First-principles data

DFT (r2SCAN) predicts that As4Au2Eu3Zn2 (space group P-3m1, no. 164) has a shear modulus of 35 GPa and a Young's modulus of 90 GPa.
r2SCAN+U gives SrFeAlO4 (space group P63) an E_f of -2.68 eV atom⁻¹.
DFT (PBE) predicts that ZrPdAuZn (space group F-43m) has a bulk modulus B0 of 136 GPa.
mBJ gives half-Heusler LiPZn a computed Eg (mBJ) of 2.01 eV. Experiment gives it a band gap of 2.04 eV (half-Heusler).
DFT (r2SCAN) gives Ba2BiO6Y (space group C2/m, no. 12) a ρ of 7.00 g/cm³, a signed distance to the hull of all other phases (positive above) of -92 meV/atom and a crystal binding energy relative to isolated atoms of 5.43 eV atom⁻¹.
r2SCAN+U gives Ba4Ni3O9 (space group P312, no. 149) a ρ of 6.24 g/cm³ and a signed distance to the hull of all other phases (positive above) of 55 meV/atom.
DFT (r2SCAN) predicts that Hf2Ni2P (space group Cmcm, no. 63) has a magnetization M of 0.09 Bohr magnetons per atom.
DFT (r2SCAN) gives AsCoO3ScSr2 (space group P4/nmm, no. 129) a ρ of 5.27 g/cm³, a signed distance to the hull of all other phases (positive above) of -21 meV/atom, a crystal binding energy relative to isolated atoms of 5.52 eV atom⁻¹ and a D(EF) of 0.13 per eV per atom.
DFT (r2SCAN) gives Os2V (space group Pnma, no. 62) a mean atomic volume of 13.9 Å³/atom.
DFT (r2SCAN) gives As2IrRuTh (space group P4/nmm, no. 129) a mean atomic volume of 18.3 Å³/atom.
a test of r2SCAN+U's magnetic order (no splitting calculated) gives F3Ni (space group C2/c, no. 15) an average altermagnetic spin splitting (HSE06) of 0.000 eV.
AFQMC on cohesion (against r2SCAN) gives BC2P (space group I-42d, no. 122) a change in cohesive energy on going from DFT to auxiliary-field QMC of -0.02 eV atom⁻¹.